{"compound": "Bi4Au3Pd", "space_group": "Pmm2", "method": "DFT-r2SCAN", "absorption of a small sphere in water (400 to 700 nm) [μm²/μm³]": 14, "absorption of a small sphere in water (700 to 1350 nm) [μm²/μm³]": 3.3}
{"compound": "PtAsO4", "space_group": "I41md", "method": "DFT-r2SCAN", "states at the Fermi level per eV per atom of its element (Pt 5d)": 0.59, "states at the Fermi level per eV per atom of its element (As 4s)": 0.18, "states at the Fermi level per eV per atom of its element (As 4p)": 0.060, "states at the Fermi level per eV per atom of its element (O 2p)": 0.12}
{"compound": "Pd4CoTi5", "space_group": "Pmm2", "method": "DFT-r2SCAN", "largest spin moment within a sphere [μB]": 1.45}
{"compound": "Sr2RaF6", "space_group": "I4/mmm", "method": "DFT-r2SCAN", "mean Bader charge (Ra) [e]": 1.74, "mean Bader charge (Sr) [e]": 1.73, "mean Bader charge (F) [e]": -0.87}